First-principles data

Pt2S3 [R-3m, rhombohedral] by the Boltzmann equation for a metal (on r2SCAN's electron-phonon coupling, with PBEsol's spin-orbit correction) (remark: relaxed again to a c axis 7% longer than its try's) => electron mean free path λ at 300 K (r2SCAN, with any SOC correction) 5.1 nm, intrinsic (phonon-limited) resistivity ρ_e-ph at T = 300 K (r²SCAN plus SOC correction, if any) 69.96 uOhm cm
BGe2Ir3Sc3 [P-62m, hexagonal] by the Boltzmann equation for a metal (on r2SCAN's electron-phonon coupling, with PBEsol's spin-orbit correction) => electron mean free path λ at 300 K (r2SCAN, with any SOC correction) 4.4 nm, resistivity due to electron-phonon scattering at 300 K 30.39 uOhm cm, r2SCAN resistivity of a square wire of width 8 nm at 300 K, including any spin-orbit correction 12.3 uOhm cm, electron Drude lifetime τ_D at T = 300 K from r2SCAN, with spin–orbit correction if any 7.0 fs, resistivity along the most resistive direction divided by that along the least resistive (r²SCAN, any spin-orbit correction included) 21.23, phonon-limited resistivity at 300 K along the most conductive direction (r2SCAN, with any spin-orbit correction) 11.09 uOhm cm
GeOTi3 [Cmcm, orthorhombic] by DFT (r2SCAN) => phonon-limited resistivity at 300 K along the most conductive direction (r2SCAN, with any spin-orbit correction) 37.15 uOhm cm
NiAs-type VP [P63/mmc], (10-12) surface by DFT (r2SCAN) => surface formation energy 1.8 J m⁻²
AgInMg2S4 [Cm, monoclinic] by PBEsol, with HSE06's band energies (remark: not converged) => momentum scattering time of holes 8 fs
Fe2Sc2Te5 [Cmc21], (010) surface by DFT (r2SCAN) => E_vac − E_F 5.0 eV
N4Sc2Zr3 [P-3m1, trigonal], wavelength: 633, thickness: 10 by DFT (PBEsol) => smallest eigenvalue of the plasma frequency tensor 2.59 eV, ratio of the second-largest to the largest principal plasma energy 0.99, reflectivity at 633 nm 49 %, LSPR quality factor −ε′/ε″ (λ = 633 nm) 0.35, lightness L* 69, color coordinate a* 8
Co7Ti [Fm-3m, cubic] by r2SCAN+DMFT at 600 K with a fixed double counting (remark: with mostly assumed scattering) => paramagnetic DMFT electronic thermal conductivity at 600 K 47.5 W/(m K)
paraelectric LiO3Ta by B3LYP => calculated smallest direct gap 5.11 eV, calculated energy gap including spin-orbit interaction 4.97 eV, D_calc 7.27 g/cm^3, formation energy with respect to competing phases 11 meV/atom [observed: LiO3Ta (3m, R3c): density = 7.45 g/cm³ (single crystal); LiO3Ta (R3c): smallest direct gap = 4.9 eV (298 K), band gap = 4.7 eV]
AcHf2N3 [P-3m1] by DFT (r2SCAN) => elastic shear modulus 142 GPa, Young's modulus (Y) 340 GPa
Ca2O6SnTi [P2_1/c, monoclinic], temperature: 300 by Boltzmann equation in r2SCAN => average lattice thermal conductivity at 300 K (r2SCAN) 5.77 W/(m K), minimum principal component of κ_ph(300 K) from the BTE at the r²SCAN level 5.55 W/(m K), r2SCAN Boltzmann-transport lattice thermal conductivity anisotropy (highest/lowest direction) at 300 K 1.11, mean phonon Γ/ω at 300 K (r2SCAN BTE) 2.18 %, fraction of the phonon thermal conductivity carried by interband tunneling at 300 K (r2SCAN BTE) 11.65 %
AgGaSTe [Cc, monoclinic], temperature: 300 by DFT (PBEsol) => κ_L in the highest-conductivity direction (BTE, PBEsol, 300 K) 1.56 W/(m K), PBEsol-BTE mean phonon thermal conductivity at 300 K neglecting phonon-isotope scattering 1.35 W/(m K), proportion of heat-carrying phonon scattering caused by 4-phonon interactions at 300 K (Peierls-Boltzmann equation, DFT-PBEsol) 21.9 %, phonon mean free path at 50% cumulative lattice thermal conductivity at 300 K (BTE, PBEsol) 38.3 nm, κ_L along a at 300 K (PBEsol, phonon BTE) 1.32 W/(m K), b-axis lattice thermal conductivity κ_lat at 300 K (PBEsol, phonon BTE) 1.26 W/(m K)